First-principles data

Task: estimate the B3LYP result for Pt₂Sc₂O₇ in Fd3̄m, no. 227.
Answer: calculated least direct gap 4.24 eV, calculated band gap with spin-orbit coupling 3.68 eV, density 8.04 g/cm³ and energy above competing phases -47 meV/atom

Q: What does HSE06 give for chalcopyrite copper aluminium ditelluride?
A: The calculated least direct gap is 2.21 eV and the calculated band gap with spin-orbit coupling is 1.99 eV.
In the lab, it shows a band gap of 2.06 eV (chalcopyrite, 300 K) and a band gap of 2.06 eV.

Q: What does HSE06 give for NaSmO₂ in R3̄m, no. 166 (remark: 4f levels left out)?
A: The calculated least direct gap is 5.68 eV and the calculated band gap with spin-orbit coupling is 5.62 eV.

Task: estimate the HSE06 result for Ag₁₆CuCd₈Si₇O₃₂ in P1, no. 1.
Answer: calculated least direct gap 1.05 eV

Task: estimate the HSE06+D3 result for Ba₂CdAs₂ in Cmc2₁, no. 36.
Answer: calculated least direct gap 1.18 eV, calculated band gap with spin-orbit coupling 1.12 eV, density 5.79 g/cm³ and energy above competing phases -49 meV/atom

Task: estimate the HSE06 result for DyAgTe₂ in P4̄2₁m, no. 113 (remark: 4f levels left out).
Answer: calculated least direct gap 1.46 eV and calculated band gap with spin-orbit coupling 1.35 eV

Task: estimate the HSE06 result for Zn₃BeS₄ in I4̄2m, no. 121.
Answer: calculated least direct gap 4.01 eV

Q: What does r2SCAN give for BaCaSi in Pnma?
A: The calculated least direct gap is 0.44 eV.

Q: What does HSE06 give for InNbO3 in R-3?
A: The calculated least direct gap is 1.67 eV.

Task: estimate the r2SCAN result for ThFeAsN in P4/nmm.
Answer: calculated least direct gap 0.52 eV

Q: What does HSE06 give for Mg2Si2Sb3P in C2?
A: The calculated least direct gap is 1.38 eV, the calculated band gap with spin-orbit coupling is 1.28 eV, the density is 3.80 g/cm³ and the energy above competing phases is 106 meV/atom.

Q: What does HSE06 give for beta-sodium metagallate?
A: The calculated least direct gap is 4.66 eV and the calculated band gap with spin-orbit coupling is 4.65 eV.

Q: What does HSE06 give for MgIn2GeN4 in Pc?
A: The calculated least direct gap is 2.16 eV.

Q: What does HSE06 give for Zn4SeS3 in R3m?
A: The calculated least direct gap is 2.73 eV and the calculated band gap with spin-orbit coupling is 2.60 eV.

Task: estimate the HSE06 result for Au₂WO₄ in P1̄, no. 2.
Answer: calculated least direct gap 1.96 eV and calculated band gap with spin-orbit coupling 1.74 eV

Task: estimate the HSE06 result for Ba2Zr7O16 in R-3.
Answer: calculated least direct gap 5.69 eV, density 5.95 g/cm³ and energy above competing phases 29 meV/atom